| crystal | symmetry | case | method | remark | result |
|---|---|---|---|---|---|
| amorphous indium gallium zinc oxide with an atomic ratio of In:Ga:Zn = 2:1:3 | - | Zn atom (bonded to 4 O; 3.97 Å from the defect) at an O vacancy holding one H (charge -1; as H on metal; the missing O was bonded to 2 In, 1 Ga and 1 Zn; nearest metals In at 1.8 Å, In at 2.2 Å, Ga at 2.4 Å, Zn at 2.8 Å and Zn at 3.4 Å) | HSE06 on r²SCAN geometries | such values missed their lab check; a learned potential made the glass; it may ionize in a larger cell; metals trap two of the electrons, and in HSE06 such forms are almost never as stable as charge +1; includes a lasting rearrangement of the glass | ⁶⁷Zn NMR quadrupolar coupling parameter C_Q -22.1 MHz |
| reaction Ru(cymene)(tmm)* → Ru(tmm)* + cymene* on Ru(0001) precovered with 7.5 O per nm² | - | 1.59 nm² cell, cymene: p-cymene, tmm: trimethylenemethane | rev-vdW-DF2 | this method missed its lab check on clean surfaces' barriers; the path may rise further; only an estimate, as no saddle converged | barrier height from the adsorbed reactant to the transition state 1.70 eV |
| low-density non-crystalline InGaZnO₄ (mass density 5.53 g/cm³) | - | O atom (bonded to 2 In and 1 Ga; 3.67 Å from the defect) at interstitial H (charge -1; as H on metal; nearest metals Ga at 1.5 Å, Ga at 2.7 Å, Ga at 2.8 Å, Ga at 3.2 Å and Zn at 3.3 Å) | r2SCAN | not checked against measurements; a learned potential made the glass; usually not the lowest form at this charge; includes a lasting rearrangement of the glass; without the cell's charged background, about 0.2 eV higher per unit of positive charge; with the core hole its sign may differ | ΔE_B(O 1s, initial state) with respect to the pristine-film O average -0.02 eV; initial-state O 1s core-level binding energy shift relative to the same atom in the defect-free structure -0.35 eV |
| α-quartz SiO₂(101̄0) with 7.6 vicinal silanols per nm² | - | band of the Si-O stretch of OH bonded to Si (the lower in wavenumber of 2 such; 3 modes per cell) at the reacting site before the step O-H* + HfCl4 → O-HfCl3* + HCl, cell area 1.3 nm² | PBEsol | such values missed their lab check in r2SCAN+rVV10 | mean harmonic wavenumber weighted by IR intensity 894 cm⁻¹ |
| hydroxyl-terminated wurtzite ZnO(0001) with bridging OH at a surface density of 5.6 nm⁻² | - | O atom (in HO2; bonded to O, and to 2 Zn of the surface) of the adsorbed product of the step OH* + H2O2 → OOH* + H2O, θ = 0.92 nm⁻² | r²SCAN ΔSCF on r²SCAN+rVV10 geometries | the slab has an unscreened polarization field; the product may have lower forms; less sure, as electrons probably drifted into a level that the hole pulls down | relaxation contribution to the O 1s chemical shift with respect to the substrate peak 0.62 eV |
| bare (0001)-oriented α-Al₂O₃ surface | - | etch step COF2(g) → COF (on 1 Al and 1 O) + F (on 1 Al), with the surface's Al-Al, Al-O and Al-O parted (COF2 breaking its C-F bond), 1.37 nm² surface cell | rev-vdW-DF2//r²SCAN+rVV10 | not checked against measurements; a higher saddle may lie on the way; a lower path may exist | activation energy E_a with respect to the adsorbed reactant state 0.36 eV; TS energy relative to isolated reactants -0.42 eV; E_a (reverse) 2.30 eV |
| HfO₂ | Pca2₁ | complex formed by Sc incorporated on the Hf sublattice and a missing O atom, charge +2, spin 1/2, on the O site with 3 Hf at a mean 2.10 Å, about C1 symmetry, nucleus: Hf with 7 O at 2.09 to 2.20 Å, 2.15 Å from the atom with the most spin | PBEsol on HSE06 geometries | the electron may be partly the host's own | local spin population from Voronoi analysis -0.009 electrons |
| Si(110) topped by SiO₂ and then HfO₂ | - | Si dangling bond (backed by three Si, a centre of the Pb family) near the interface, 0.9 Å into the Si from interface 1, the upper (110) face of Si against SiO2, total charge 0, reaction: Si• + H2 → Si-H + H | HISS | one path at one site in one model; the same calculation in HSE06 missed its lab check | reaction energy at infinite separation of reactants and products 1.45 eV |
| bilayer of GaSe-type Ga2SSe (S-Ga-Ga-Se from the bottom) on PtSe2 in AbC BaaB stacking | - | stacking listed bottom to top, anions in uppercase, layers strained to a common in-plane lattice constant | optB86b-vdW | not checked against measurements | VBM relative to the vacuum level above -5.379 eV; conduction band edge with respect to the vacuum level above the slab -4.136 eV |
| O-site N with added H close to the a-Al₂O₃/a-InGaZnO₄ interface | - | 0.2 Å from interface 1 on the amorphous InGaZnO₄ side | HISS | one site in one model; includes a wider rearrangement of the stack; its depth differs with its charge; the passivant doesn't stay bonded at the defect; an unsure charge correction; not checked against measurements | ΔE_pass relative to H₂ molecules, E_F at mid-gap of a-InGaZnO₄ (negative = exothermic) -1.81 eV |
| interstitial hydrogen in amorphous indium lanthanum oxide (In:La = 5:1) | - | Fermi level at the conduction band edge, relative to ½H₂ | HSE06 | a learned potential made the glass; not checked against measurements | σ(E_f) over sites, q = +1 0.31 eV; width (standard deviation) of the distribution of formation energies over sites for charge -1 (hydride centers only at -1) 0.35 eV |
| (111) surface of germanium with every outermost atom terminated by a single hydrogen atom | - | etch step (*Ge)GeI3 + H(g) → *Ge• + GeHI3(g) (H• breaking the last Ge-Ge back bond), 1.25 nm² surface cell | r²SCAN+rVV10 | - | change in zero-point energy upon adsorption, before reaction 0.02 eV |
| RuAl | Pm3̄m | Ir diffusion by exchange with a vacancy, at a Ru lattice site with a paired Ru vacancy, rich limits bounded by the pure elements or by spontaneously forming vacancies, no competing compounds included | optB86b-vdW on r²SCAN geometries | the same calculation in r2SCAN missed its lab check; diffusion in real samples may be far faster | E_a for diffusion, equilibrium c_v, Ru-rich 4.17 eV; E_a for diffusion, equilibrium c_v, Al-rich 2.91 eV |
| interstitial H near the interface of nitrided SiO2 on the polar faces of 4H-SiC | - | 0.2 Å into the amorphous SiO2 from interface 2, the C face, (000-1), of 4H-SiC against nitrided SiO2, bonded to 1 N at charge +1, bonded to 1 C at charge -1 | HISS | one site in one model; includes a wider rearrangement of the stack; its rebonding leaves an atom further out short of a bond; the same calculation in HSE06 missed its lab check | trap energy E_T − E_V for the +1/-1 transition, with E_V of 4H-SiC 1.91 eV |
| slab of Pca2_1 Hf₀.₅Zr₀.₅O₂(111) in contact on both sides with the (111) surface of short-circuited platinum electrodes | - | 6 cation planes thick, ordered alloy, fcc Pt strained to fit the film, abrupt single-domain model, polarization counted from cubic fluorite, with Al in place of all the outermost cations and 1/2 O removed for each outermost cation at its top interface, polarized away from the top interface | PBEsol with a finer k-mesh on r²SCAN+rVV10 geometries | the same calculation in HSE06 missed its lab check; an electrode reconstructed | n-type SBH (polarization away from the interface) 2.10 eV; E_C − E_F at the interface that the polarisation points towards 2.05 eV; depth of the valence-band maximum below the electrode Fermi level (P away from the interface) 1.87 eV; Φ_p (P pointing toward the interface) 1.92 eV |
| SrTiO₃ (perovskite, 8 f.u.) with 1 Bi-for-Sr and 1 Na-for-Sr substitutions | - | 0 K clamped monodomain response, lowest-energy atomic arrangement found, zero-stress geometry in P1, axes a_pc ≤ b_pc ≤ c_pc | PBEsol | the same calculation in r2SCAN+rVV10 missed its lab check; functionals give different space groups; seems to include a switch that may be irreversible; the cell is polar, so this may be a frozen ferroelectric's response; omits the quantum motion that keeps real SrTiO3 non-polar | large-signal ε_r (E ∥ b, ±1 MV/cm) 294; P_ind along b (E = 1 MV/cm, stiffer sense) 9.74 μC/cm2; stored energy density at 1 MV/cm along the b axis for the stiffer field polarity 4.48 J/cm³; induced dipole moment per unit volume at 1 MV/cm along the dielectrically softer sense of b 42.18 μC/cm2; volumetric capacitive energy density at 1 MV cm⁻¹ along b, for the field sign giving the larger induced polarization 5.08 J/cm³ |
| O-site N near the a-SiO₂/a-InGaZnO₄ interface | - | 1.3 Å from interface 1 on the amorphous InGaZnO₄ side | HSE06 | one site in one model; shallow levels aren't counted; includes a wider rearrangement of the stack; a lower state of another sort isn't counted; its depth differs with its charge | thermodynamically stable charge state with E_F at the valence band maximum of amorphous InGaZnO₄ 7 e; stable charge state at the CBM of amorphous InGaZnO₄ -1 e |
| polar orthorhombic (Pca21) ZrO2 with La on 6.25% of the cation sites and W on 3.12% of the cation sites | - | stress-free, one quasi-random Zr29La2WO64 cell, uniform polarization reversal with the polar and spacer layers swapping roles | PBEsol | not checked against measurements | polarisation switching barrier 27.0 meV per formula unit; total energy change on polarization reversal with the dopant configuration frozen 2.1 meV per formula unit; P_s along c (ΔP/2) 51.9 μC/cm2 |
| aqueous Si(OSiH₃)F₂-OSiH₃ + OH⁻ reaction (Si–O cleavage, SiO₂ cluster model) | - | etchant 1 mol dm⁻³, 1 additional explicit solvent water, associative mechanism | PBE0-D3(BJ)/SMD//B3LYP-D4 | this method missed its lab check; in ωB97M-V/SMD it lies below a neighboring minimum, so is no barrier from that side; with so few waters the separated reactants lie too high, so the etchant seems too reactive | free energy of TS1 (Si–O formation with H transfer) relative to the isolated reactants at 25 °C 26.6 kJ mol⁻¹ |
| Ga-Zn-O in the amorphous phase (Ga:Zn at. ratio 1:5) | - | O atom (bonded to 4 Zn; 3.00 Å from the defect) at an O vacancy holding one H (charge +1; as H on metal; the missing O was bonded to 1 Ga and 2 Zn; nearest metals Ga at 1.8 Å, Zn at 1.9 Å, Zn at 2.4 Å, Zn at 3.3 Å and Zn at 3.6 Å) | HSE06 on r²SCAN geometries | such values missed their lab check; a learned potential made the glass | C_Q (e²qQ/h) of ¹⁷O 3.65 MHz |
| Al₇BN₈ | Cm | Ir incorporated on the B sublattice, atomically ordered alloy | DD-RSH-CAM | spin-orbit coupling matters here, and is left out; less sure for a partly filled d or f shell; a charge may not be stable; the carriers may be the host's own | (−3/−4) charge transition level above the VBM 5.70 eV; (−3/−4) charge transition level below the CBM 0.20 eV |
| HfC | Fm3̄m | Co diffusing interstitially | r2SCAN | - | Bader charge on Co at the saddle point -0.06 e; transition-state cobalt magnetic moment 0.95 μ_B; relaxation volume ΔV_rel at the transition state 17.2 Å3; minimum Co-C distance at the transition state 1.82 Å; minimum Co-Hf distance at the transition state 2.13 Å |
| crystalline GaAs (F-43m) containing 6.25 Y_Ga impurities per hundred Ga sites (1.4×10²¹ cm⁻³) | - | without spin-orbit coupling, periodic arrangement of neutral dopant atoms, undoped bulk r2SCAN cell dimensions | r2SCAN | not checked against measurements | Y d second-lowest conduction-band level, mean energy relative to the valence band maximum 4.29 eV; minimum energy of the second-lowest Y d band within the conduction band, measured from the valence-band edge 3.89 eV; maximum energy of the second-lowest Y d level within the conduction band above the VBM 4.72 eV; filling of the second-lowest Y d level in the conduction band 0.0 %; Y weight of the second-lowest Y d level in the CB 33 % |
| rutile TiO₂ | - | P42/mnm film in (111) orientation, epitaxial strain η = 0%, ideal rutile axes labeled so that a ≤ b | r²SCAN+rVV10 | this method missed its lab check; r2SCAN+rVV10 missed a lab check of how strain shifts anatase's soft mode; undoped rutile TiO2 comes out much too soft | soft-mode dielectric strength normalised to the sum over all polar phonons (E ∥ a) 0.99; proportion of the ionic dielectric response along b arising from the soft phonon 0.99 |
| (0001) surface of β-Si₃N₄ bearing 6.0 NH₂ and 6.0 NH per square nanometer | - | band of the Si-N stretch of NH2 bonded to Hf and Si (2 modes per cell) at the reacting site after the step N-HfCl(NH2)2* + NH3 → N-Hf(NH2)3* + HCl (earlier: HfCl4 binds at N-H and loses Cl as HCl, then NH3 replaces the grafted group's Cl with NH2, releasing HCl (twice)), cell area 1.5 nm² | PBEsol | the product may have lower forms | average length of the stretching bonds 1.772 Å |
| Ga-Zn-O in the amorphous phase (Ga:Zn at. ratio 1:2) | - | Ga atom (bonded to 4 O at 1.84 to 1.91 Å), no defects, quench #5 | LAK on r²SCAN geometries | such values missed their lab check; a learned potential made the glass; the sign means little, as η is near 1 | ⁷¹Ga NMR quadrupolar coupling parameter C_Q 15.2 MHz |
| Ge-site-doped SiGe (F-43m) with 3.7×10²⁰ Mn atoms per cm³ (1.56% of that sublattice) | - | neutral dopants arranged periodically in an ordered alloy, fixed undoped r2SCAN cell, without spin-orbit interaction | LAK on r²SCAN geometries | not checked against measurements; its carriers are neither clearly free nor bound | CBM energy of the doped crystal relative to the pristine CBM, after alignment at the host cores 0.005 eV; spectral weight P_Km(k) of the conduction band edge state 87 %; Mn character at the bottom of the conduction band 12 %; energy of the minority-spin conduction band edge relative to the majority-spin edge -0.085 eV |
| CuInP2S6-type monolayer of CuGaP2Se6 in its polar form | - | the polar form is taken with its dipole pointing up, in an applied vertical field D/ε0, positive upward, atoms held fixed, steps are vacuum above minus below, without the applied field's own drop | LDA | not checked against measurements | electrostatic potential jump at a displacement field of 2 V/nm 1430.7 mV |
| substitutional Sc at the Si site 2.6 Å below the Si-terminated (011) surface of MnP-type RhSi | - | axes chosen so that b < a < c | BEEF-vdW on rescaled rev-vdW-DF2 geometries | the same calculation in rev-vdW-DF2 missed its lab check on pure metals | substitutional energy of Sc at the Si site (μ_Sc and μ_Si from the pure solids) 0.08 eV; segregation energy relative to the equivalent site 4.2 Å below the surface (negative if this site is favored) -0.85 eV |
| an extra Nb atom in amorphous Ta40W35Si25 | - | relaxed from the largest voids, mean over sites | RPBE on r²SCAN geometries | the same calculation in r2SCAN missed its lab check; a learned potential made the glass; some hops don't start from their lowest state; the glass settled further at some sites; single hops understate the barrier to diffusion | minimum single-hop barrier 1.86 eV; solution energy at the easiest hop's saddle against bulk Nb 3.08 eV |
| amorphous In-Zn oxide (In:Zn = 1:5) | - | Zn atom (bonded to 4 O; 2.92 Å from the defect) at interstitial H (charge +1; as a hydroxyl; nearest metals Zn at 2.3 Å, Zn at 2.3 Å, Zn at 2.6 Å, Zn at 2.6 Å and Zn at 2.7 Å) | LAK on r²SCAN geometries | such values missed their lab check; a learned potential made the glass | ⁶⁷Zn NMR quadrupolar coupling parameter C_Q 34.6 MHz |
| amorphous indium gallium zinc oxide with an atomic ratio of In:Ga:Zn = 3:2:1 | - | H atom (neighbours Ga at 1.68 Å (which has 3 O), Ga at 1.79 Å (3 O); nearest O at 2.64 and 2.69 Å) at an O vacancy holding one H (charge +1; as H on metal; the missing O was bonded to 2 In and 2 Ga; nearest metals Ga at 1.8 Å, Ga at 2.1 Å, In at 2.5 Å, In at 2.6 Å and In at 3.6 Å) | HSE06 on r²SCAN geometries | such values missed their lab check, which had only other elements; a learned potential made the glass | quadrupolar coupling C_Q(²H) 0.053 MHz; η (EFG) 0.69 |